DFT results

Calculations on Ca6 S5 Se1 (C2/m) (6 GPa) with DFT-PBEsol yield a static dielectric constant ε0 of 10.6.